Simulation summary

At the HSE06 on r²SCAN geometries level, an O atom (bonded to 1 In and 2 Ga; to 1 In and 3 Ga without the defect; 3.13 Å from the defect) at an O vacancy (charge +2; the missing O was bonded to 2 In and 1 Ga; nearest metals Ga at 2.5 Å, In at 2.5 Å, In at 2.6 Å, Ga at 2.7 Å and In at 3.4 Å) in amorphous InGaO_x (In/Ga = 1/1) (remark: such values missed their lab check; a learned potential made the glass) shows a ¹⁷O QCC (C_Q) of 3.83 MHz. According to r2SCAN meta-GGA, an O atom (bonded to 1 In and 3 Zn; 3.31 Å from the defect) at an O vacancy holding one H (charge -1; as H on metal; the missing O was bonded to 1 In, 1 Ga and 2 Zn; nearest metals Zn at 2.1 Å, In at 2.3 Å, Zn at 2.3 Å, Ga at 2.5 Å and Ga at 3.4 Å) in amorphous InGaZnO_x (In/Ga/Zn molar ratio 1/1/2) (remark: such values missed their lab check; a learned potential made the glass; metals trap two of the electrons, and in HSE06 such forms are almost never as stable as charge +1; includes a lasting rearrangement of the glass) has a ¹⁷O QCC (C_Q) of 3.24 MHz and an asymmetry η$_Q$ of the quadrupole coupling tensor of 0.53. According to HSE06 on r²SCAN geometries, an O atom (bonded to 2 In, 1 Ga and 1 Zn; 2.43 Å from the defect) at interstitial H (charge -1; as H on metal; nearest metals In at 1.9 Å, In at 1.9 Å, In at 2.4 Å, Zn at 2.7 Å and In at 3.0 Å) in amorphous InGaZnO_x (In/Ga/Zn molar ratio 10/1/1) (remark: such values missed their lab check; a learned potential made the glass; usually not the lowest form at this charge) has a ¹⁷O QCC (C_Q) of 2.58 MHz. At the HSE06 on r²SCAN geometries level, an O atom (bonded to 2 Ga and 1 Zn at 1.85 to 2.11 Å) in InGaZnO$_4$ with an amorphous structure (quenched structure 3, no defects) (remark: such values missed their lab check; a learned potential made the glass) shows a ¹⁷O QCC (C_Q) of 5.06 MHz.